- TaNbO5 (Cc, no. 9): DFT (r2SCAN) spontaneous electric polarisation (P_s) 89.0 μC/cm2, switching energy barrier ΔE (upper limit) 41.7 meV/atom, upper bound on the polar well depth 6.3 meV/atom, upper bound on the ideal switching field 23.9 MV/cm, excess energy of the non-polar reference phase over the polar crystal 6.3 meV/atom